DFT results

Q: What does r2SCAN+rVV10 give for the reaction Ru(tmm)(CO)3 → C7H5O3Ru* + H* (by C-H scission; Ru(tmm)(CO)3 = tricarbonyl(trimethylenemethane)ruthenium) at a full inhibitor layer of phenylphosphonic acid (bound by PhPO3H2 → PC6H6O3* + ½ H2; 1.9 per nm²) on bare Ru(0001) (1.57 nm² cell) (remark: the inhibitors move aside, over an unknown barrier)?
A: The partial charge of the reacting Ru atom at the transition state from Bader analysis is 0.12 e, the partial charge of the reacting C atom at the transition state from Bader analysis is -0.34 e and the partial charge of the reacting H atom at the transition state from Bader analysis is 0.00 e.